MgO (space group Fm-3m), Na on Mg's site next to Ti on Mg's site, charge -1, spin 1, about C2v symmetry, nucleus: Na with 6 O at 2.21 to 2.23 Å, part of the defect, 2.96 Å from the atom with the most spin; PBEsol on HSE06 geometries; e²qQ/h for ²³Na 0.36 MHz; spin density integrated over the atom's Voronoi cell 0.005 electrons